DFT results

- rhombohedral Ti2Al3Ir3 (#166): DFT-PBEsol density of states N(E) averaged over approximately EF ± 0.4 eV 0.469 states/eV per atom, Hill-averaged shear modulus GH 113.1 GPa, VRH-averaged elastic modulus E 283.2 GPa, second-order elastic constant C11 376.3 GPa, second-order elastic constant C12 103.8 GPa, second-order elastic constant C13 96.36 GPa
- orthorhombic CrFeH (#51), +1.5% biaxial strain parallel to (100), zero out-of-plane strain: DFT-PBEsol calculated VBM–CBM gap 0.00 eV
- monoclinic Ba2Cu2Cd2S5 (#12): r²SCAN+D3(BJ)-ATM atomic volume 22.7 A^3/atom
- Mg3Pt2Sn2 (R-3m): rSCAN density of states N(E) averaged over approximately EF ± 0.2 eV 0.256 states/eV per atom